crystal  space group  case  theory  remark  result
Co3Mn  I4/mmm, tetragonal  (100)-oriented surface, 3.5 Å film  PBEsol+DMFT  -  long-time d-shell moment in the paramagnet (maximum over sites) 3.901 μB; largest instantaneous d-shell magnetic moment 3.986 μB
Ag3CoC6N6  P-31m, trigonal  neutral silver vacancy, 32-atom cell, from the pure elements  r2SCAN+rVV10  doubtful: it includes the strain energy of another functional's geometry  formation energy E_f 2.24 eV
Cr2W  -  (10-10) surface slab, about 8 Å thick  HISS  -  average DOS within approximately ±0.2 eV of the Fermi level 0.540 states/eV per atom
ZnPt7Si2  I4/mmm, tetragonal  (100)-oriented surface, 3.9 Å film  r2SCAN  -  E_vac − EF 5.21 eV
Sc4Ir2Si  R-3m  (10-11) surface, 15.4 Å film  r2SCAN  -  average nearest-neighbor distance ⟨dNN⟩ 2.670 Å; height difference between the highest and lowest nuclei in the film 14.57 Å; shortest nearest-neighbor distance 2.521 Å
RbSnCl3  P21/m  (001) surface, 7.8 Å film  OFR2  -  surface formation energy 0.09 J m-2
RbTe  Pbam, orthorhombic  neutral interstitial tellurium, 32-atom cell  r2SCAN  -  calculated largest energy gap near the Fermi level 1.209 eV; calculated HOMO-LUMO energy gap ΔEHL 1.209 eV
Y3PbC  Pm-3m  -  PET-MAD-S 1.6 (machine-learned potential)  -  bulk modulus K 81 GPa
K2TlBr3  Immm  -  TASK  -  calculated band gap Eg 5.62 eV
beta1-Ni3Si  -  titanium-for-nickel substitution, 1 in 24  PBEsol  -  average DOS within approximately ±0.4 eV of the Fermi level 0.590 states/eV per atom
GaZr3O  Cmcm, orthorhombic  -  SOGGA  -  average DOS within approximately ±0.4 eV of the Fermi level 0.560 states/eV per atom
VNbC  P3m1, trigonal  neutral niobium vacancy (site 1 of 3), 36-atom cell, from the pure elements  r2SCAN  -  formation energy E_f 4.52 eV
RaCdSbF  P4/nmm  neutral Sb vacancy, 32-atom cell, from the pure elements  r2SCAN+rVV10  doubtful  formation energy E_f 1.93 eV
NiLaO6I  P312, trigonal  (11-20)-oriented surface, 7.8 Å film  HSE06  -  conduction band minimum below the vacuum level 4.67 eV
Rh5Te8  P-3m1, trigonal  -  r2SCAN  -  average DOS within approximately ±0.4 eV of the Fermi level 0.535 states/eV per atom
WTaZrHfSi2  Pmn2_1, orthorhombic  -  TM  doubtful: it includes the strain energy of another functional's geometry  mixing energy relative to Hf2TaWSi2 and Zr2TaWSi2 in the Pmn21 structure 0.362 meV/atom
Al2CuAg2  R-3m, rhombohedral  neutral interstitial copper, 35-atom cell, from the pure elements  r2SCAN  doubtful: the cells may differ in a second way, such as a distortion that only some of them made, so their differences needn't come from the stated change  formation energy E_f 0.54 eV
Ta2PdS4Se2  C2/m, monoclinic  -  MS1  -  average DOS within approximately ±0.4 eV of the Fermi level 0.133 states/eV per atom
AlCu3Ti4  P4mm, tetragonal  neutral titanium vacancy (site 4 of 4), 32-atom cell  r2SCAN  -  average DOS within approximately ±0.4 eV of the Fermi level 0.585 states/eV per atom
Pd3Cu3Ga2  Pmmm  neutral Cu vacancy (next to 4 Cu, 4 Ga and 4 Pd), 32-atom cell, from the pure elements  SevenNet-0 (machine-learned potential)  -  formation energy E_f 0.42 eV
NaAgN2O4  Fdd2  (100) surface, 9.6 Å film  mTASK  -  conduction band minimum below the vacuum level 2.34 eV
CdAt2  R-3m  sheet, 1 layer  rVV10  -  conduction band minimum below the vacuum level 4.14 eV
MoV3  Fm-3m, cubic  (110)-oriented surface, 4.2 Å film  PBEsol  -  surface formation energy 2.86 J m-2
Ni3CrS4  P-43m, cubic  -  r2SCAN  -  average DOS within approximately ±0.4 eV of the Fermi level 0.584 states/eV per atom; near-EF spin polarization -43.75 %; highest spin moment of any atom 0.537 μB